Simulation summary

* Y4SbAs3 in Cmmm: r²SCAN+rVV10 elastic stiffness constant C$_{11}$ 146 GPa, elastic stiffness constant C$_{12}$ 24.1 GPa, elastic stiffness constant C$_{13}$ 65.2 GPa, elastic stiffness constant C$_{22}$ 186 GPa, elastic stiffness constant C$_{23}$ 24.9 GPa, elastic stiffness constant C$_{33}$ 143 GPa
* tetragonal Mn$_3$CoAs$_2$ in P$\bar{4}$m2: r2SCAN meta-GGA elastic stiffness constant C$_{11}$ 157 GPa, elastic stiffness constant C$_{12}$ 45.7 GPa, elastic stiffness constant C$_{13}$ 61.3 GPa, elastic stiffness constant C$_{33}$ 199 GPa, elastic stiffness constant C$_{44}$ 42.5 GPa, elastic stiffness constant C$_{66}$ 42.7 GPa
* tetragonal MnPd$_6$Cu in P4/mmm: r2SCAN meta-GGA elastic stiffness constant C$_{11}$ 208 GPa, elastic stiffness constant C$_{12}$ 148 GPa, elastic stiffness constant C$_{13}$ 150 GPa, elastic stiffness constant C$_{33}$ 211 GPa, elastic stiffness constant C$_{44}$ 77.2 GPa, elastic stiffness constant C$_{66}$ 76.6 GPa
* monoclinic Eu$_3$Ga$_2$As$_4$ in C2/c: r²SCAN+rVV10 elastic stiffness constant C$_{44}$ 22.8 GPa, elastic stiffness constant C$_{55}$ 28.2 GPa, elastic stiffness constant C$_{66}$ 32.3 GPa, elastic stiffness constant C$_{15}$ 0.3 GPa, elastic stiffness constant C$_{25}$ -1.0 GPa, elastic stiffness constant C$_{35}$ -11.1 GPa
* triclinic Sc$_4$Zr$_3$O$_{12}$ in P$\bar{1}$: r2SCAN meta-GGA elastic stiffness constant C$_{11}$ 265 GPa, elastic stiffness constant C$_{12}$ 150 GPa, elastic stiffness constant C$_{13}$ 154 GPa, elastic stiffness constant C$_{22}$ 286 GPa, elastic stiffness constant C$_{23}$ 146 GPa, elastic stiffness constant C$_{33}$ 284 GPa
* monoclinic MgAg$_4$Au in C2/m: r2SCAN meta-GGA elastic stiffness constant C$_{11}$ 141 GPa, elastic stiffness constant C$_{12}$ 88.5 GPa, elastic stiffness constant C$_{13}$ 70.6 GPa, elastic stiffness constant C$_{22}$ 123 GPa, elastic stiffness constant C$_{23}$ 87.7 GPa, elastic stiffness constant C$_{33}$ 151 GPa
* tetragonal Ti$_2$VCu in P4/mmm: r2SCAN meta-GGA elastic stiffness constant C$_{11}$ 166 GPa, elastic stiffness constant C$_{12}$ 104 GPa, elastic stiffness constant C$_{13}$ 111 GPa, elastic stiffness constant C$_{33}$ 158 GPa, elastic stiffness constant C$_{44}$ 69.2 GPa, elastic stiffness constant C$_{66}$ 69.6 GPa
* tetragonal SrNiGeSi$_2$ in I4mm: r2SCAN meta-GGA elastic stiffness constant C$_{11}$ 155 GPa, elastic stiffness constant C$_{12}$ 57.7 GPa, elastic stiffness constant C$_{13}$ 56.6 GPa, elastic stiffness constant C$_{33}$ 162 GPa, elastic stiffness constant C$_{44}$ 65.0 GPa, elastic stiffness constant C$_{66}$ 55.7 GPa